Simulation summary

PBEsol with a finer k-mesh on r2SCAN+rVV10 geometries predicts that a shorted capacitor of polar (Pca21) HfO2 (001) between Ti-ended TiN(111) electrodes (8 cation planes thick, rock-salt TiN strained to fit the film, abrupt single-domain model, polarization counted from cubic fluorite, with 1/2 O removed for each outermost cation at its top interface, at the bottom electrode) (remark: the same calculation in r2SCAN+rVV10 missed its lab check; electrons in the film probably pin an interface's barrier; includes any change in the interface's bonding) has a change in the electron barrier on polarization switching (pointing away from the electrode minus toward it) of -0.25 eV. optB88-vdW//rev-vdW-DF2 gives Ni–ring bond cleavage on Al-terminated NiAl(100) (Ni(cyclo[C(CHCH₃)CHCHCHCH])* → Ni* + cyclo[C(CHCH₃)CHCHCHCH]*) (remark: this method puts whole depositions too far uphill) a reaction energy (each species adsorbed separately) of -0.13 eV. LAK on r2SCAN geometries predicts that an In atom (bonded to 5 O; to 6 O without the defect; 3.39 Å from the defect) at interstitial H (charge -1; as a hydroxyl; nearest metals Zn at 2.3 Å, Zn at 2.4 Å, Zn at 2.5 Å, Zn at 2.6 Å and In at 2.8 Å) in In-Ga-Zn oxide (amorphous, 2:1:3 metal atomic ratio) (remark: such values missed their lab check, which had only other elements; a learned potential made the glass; metals trap two of the electrons, and in HSE06 such forms are almost never as stable as charge +1; includes a lasting rearrangement of the glass) has a quadrupole coupling C_Q of ¹¹⁵In of 229 MHz. rev-vdW-DF2 gives the reaction SiI2OCH3* → CH3O* + SiI2* on Si-terminated ZrSi2(021) (axes c < a < b) (remark: a lower path, on which other bonds change too, may exist) a O-Si distance in the transition state (breaking bond) of 2.25 Å, a magnitude of the transition state's imaginary frequency (rigid slab) of 118 cm-1, a net Bader charge on the adsorbate in the transition state of -1.00 e and a zero-point correction to the forward barrier of -0.05 eV. harmonic transition-state theory on optB88-vdW//rev-vdW-DF2 gives the reaction SiH2Cl2* → SiH2Cl* + Cl* on Co/Si-terminated CoSi(100) precovered with 1.9 (EtCp) per nm² (1.56 nm² cell) (remark: the same calculation in rev-vdW-DF2 missed its lab check on clean surfaces' barriers; it may split as it lands; the barrier may be too high, as the path starts above the reactants' lowest state) a log10 of the forward rate constant in s⁻¹ (200 °C) of 5.6, a log10 of the forward rate constant in s⁻¹ (300 °C) of 6.9 and a log10 of the forward rate constant in s⁻¹ (400 °C) of 7.7. PBE0-D3(BJ) on r2SCAN+rVV10 geometries predicts that the reaction Zr-O + HBr → Zr-Br + H-O of one molecule with one Zr-O bond in amorphous-phase ZrO₂ (scissile bond of 2.01 Å chosen to give a low-energy product, attacked Zr center 7-fold coordinated by O, departing O 2-fold by Zr with a bond angle of 146°) (remark: a learned potential made the glass; the molecule falls apart with no barrier; the attacked bond doesn't fully break) has a calculated gap of the cell at Γ (in the product) of 5.76 eV. LAK on r2SCAN geometries gives a Ga atom (neighbours O at 1.84, 1.93, 1.96 and 1.98 Å; H at 1.71 Å; nearest metal Ga at 2.66 Å; 1.71 Å from the defect) at interstitial H (charge -1; as H on metal; nearest metals Ga at 1.7 Å, Ga at 1.8 Å, Ga at 2.7 Å, Ga at 3.2 Å and Ga at 3.2 Å) in In-Ga-O in the amorphous phase (In:Ga at. ratio 1:5) (remark: such values missed their lab check; a learned potential made the glass; usually not the lowest form at this charge) a quadrupole coupling C_Q of ⁷¹Ga of -25.3 MHz and a field-gradient asymmetry η of 0.89. PBE0-D3(BJ)/SMD//B3LYP-D4 gives the aqueous cleavage of the Si-O bond of Si(OH)3-OH by water (helped by H2PO4⁻) (3 extra explicit H2O, [etchant] = 1 M, associative pathway) (remark: this method missed its lab check; the change with temperature is unreliable) a log10 of the Eyring rate per bond in s⁻¹ (80 °C, 1 mol/L of etchant) of 2.9 and a log10 of the Eyring rate per bond in s⁻¹ (160 °C, 1 mol/L of etchant) of 3.0. LAK on r2SCAN geometries gives an In atom (bonded to 4 O; to 5 O without the defect; 2.54 Å from the defect) at an O vacancy (charge +2; the missing O was bonded to 2 In and 2 Zn; nearest metals Zn at 2.2 Å, In at 2.5 Å, In at 2.6 Å, Zn at 2.7 Å and Zn at 3.1 Å) in amorphous In-Zn oxide (In:Zn = 1:2) (remark: such values missed their lab check, which had only other elements; a learned potential made the glass) a quadrupole coupling C_Q of ¹¹⁵In of 250 MHz. RPBE gives a single Fe adatom at a type-A step edge (square microfacet) of Ru(0001) an energy at the step's foot relative to the terrace of -0.849 eV. harmonic transition-state theory on RPBE//rev-vdW-DF2 gives the splitting of surface-bound SiH₃Cl into adsorbed SiH₂Cl and one hydrogen adatom on the silicon-terminated (111) face of NiSi₂ precovered with 9.5 chlorine atoms per square nanometer (surface cell area 1.15 nm²) (remark: the surface itself rearranges; the layer rearranges into a higher form than its reference, and a lower one may exist; the reactant is unbound in this method, so this means little) a log10 of the forward rate constant in s⁻¹ (200 °C) of -17.4, a log10 of the forward rate constant in s⁻¹ (300 °C) of -12.4 and a log10 of the forward rate constant in s⁻¹ (400 °C) of -8.9. r²SCAN predicts that a Ga atom (bonded to 5 O; 3.83 Å from the defect) (the higher in coupling of 2 such) at interstitial H (charge -1; as H on metal; nearest metals Ga at 1.8 Å, In at 1.9 Å, Ga at 2.5 Å, Ga at 2.9 Å and Ga at 3.1 Å) in In-Ga-O in the amorphous phase (In:Ga at. ratio 2:1) (remark: such values missed their lab check; a learned potential made the glass; usually not the lowest form at this charge) has a quadrupole coupling C_Q of ⁷¹Ga of 20.3 MHz and a field-gradient asymmetry η of 0.18. r²SCAN gives an O atom (neighbours Zn at 1.92 Å (which has 4 O), Zn at 1.93 Å (4 O), Zn at 1.96 Å (3 O), Zn at 1.97 Å (4 O); 2.51 Å from the defect) at an O vacancy holding two H (charge 0; as two H on metals; the missing O was bonded to 1 In and 3 Zn; nearest metals In at 2.0 Å, Zn at 2.1 Å, Zn at 2.1 Å, Zn at 2.3 Å and In at 3.3 Å) in In-Zn-O in the amorphous phase (In:Zn at. ratio 1:3) (remark: not checked against measurements; a learned potential made the glass; with the core hole its sign may differ) an initial-state O 1s binding-energy shift (relative to its element's mean in the defect-free film) of -0.50 eV and an initial-state O 1s binding-energy shift (relative to the same atom without the defect) of -0.68 eV. RPBE on rescaled r2SCAN geometries predicts that an extra F atom in amorphous W2N (in one cell, at the most stable site, with nearby atoms W 2.14, W 2.19, W 2.46, W 2.70 Å away, without zero-point energy) (remark: not checked against measurements; a cell of the glass isn't fully settled; a most stable site has a host atom moved to another place, and a lower one may have been missed; a learned potential made the glass) has a solution energy at the most stable site (per atom, from F2 gas) of -2.73 eV. ωB97X-D3(BJ) predicts that the vapor-phase conversion of TaCl₅ to Ta(CH₃C(O)O)Cl₄ by protonolysis with CH₃C(O)OH (byproduct HCl) has a Ta-O distance (new bond in the first product) of 2.14 Å, a Ta-O Mayer bond order (new bond in the first product) of 1.21, a Hirshfeld charge on the Ta in the first product of 0.63 e, a H-Cl distance (new bond in the second product) of 1.28 Å and a H-Cl Mayer bond order (new bond in the second product) of 0.99. PBEsol ΔSCF on r2SCAN+rVV10 geometries gives a surface O atom (bonded to Ga and In, and to Ta of the adsorbate; 0.4 Å below the adsorbate-free surface's top heavy atom) beside the adsorbed product of the step O-Ta(NtBu)(NEt2)2* + H2O → O-Ta(NtBu)(NEt2)(OH)* + HNEt2 (earlier: Ta(NtBu)(NEt2)3 binds at O-H and loses NEt2 as HNEt2) on a-InGaZnO₄ (6.9 OH/nm²) (coverage 0.86 × 10¹⁴ cm⁻²) (remark: its lab check passed, but had no case like this; one small patch, and a learned potential made the glass; the surface is metastable, as it has a lower form; the product may have lower forms) a core-level O 1s binding energy (from the vacuum level of the adsorbate-free surface, calibrated to one measured line) of 535.21 eV and a core-level O 1s binding-energy shift (relative to the substrate's own line) of 0.56 eV.